With GGA-PBE, we obtain for the point defect Pb_Al in AlGaB4N6 in P3m1 (1 in 4) a total spin magnetic moment of the cell of 1 Bohr magnetons and a maximum atom-resolved spin moment of 0.299 Bohr magnetons.
With PET-OMat-S (machine-learned potential), we obtain for the neutral point defect Ir_Co in Al3NiCoIr in P4mm (24-atom cell, from the pure elements) a formation energy E_f of -0.64 eV.